Computed values

We ran r2SCAN+rVV10 on the reaction Si-C + HF → Si-F + H-C of one molecule with one Si-C bond in hydrogenated amorphous silicon carbon nitride (SiCN:H) with 39 at.% H (model composition Si36N22C28H54) (average of 3 typical bonds) (remark: this method missed its lab check on reaction energies; the glass is a bond-switching model) and found that its reaction energy (from the free gas and the empty glass, negative if favourable) is -0.33 eV.
When Al0.67Sc0.33N:In (12.5 cat%), layered hexagonal structure with the layers fixed flat (σ = 0, single SQS configuration, Al26Sc16In6N48) is calculated with r2SCAN+rVV10 (remark: not checked against measurements), the energy relative to the wurtzite phase is 108.4 meV per formula unit.